Computed values

tetragonal (P42/nmc) ZrO2 with Ga on 12.5% of the cation sites and Nb on 12.5% of the cation sites, stress-free, one quasi-random Zr24Ga4Nb4O64 cell by r2SCAN+rVV10 (remark: the tetragonal cell is distorted, and is tetragonal only on average) -> effective CN of Ga 4.5, mean bond distance of Ga to its bonded neighbours 1.919 Å, effective CN of Zr 6.3, mean bond distance of Zr to its bonded neighbours 2.129 Å, effective CN of Nb 5.4, mean bond distance of Nb to its bonded neighbours 1.982 Å
h-BN-like GaN with 41.7% Gd substitution on the cation sublattice, layers constrained to be planar, fully relaxed, single Ga28Gd20N48 SQS by r2SCAN+rVV10 -> effective CN of Ga 3.4, mean bond distance of Ga to its bonded neighbours 1.963 Å, effective CN of Gd 4.6, mean bond distance of Gd to its bonded neighbours 2.316 Å, effective CN of N 3.2, mean bond distance of N to its bonded neighbours 2.045 Å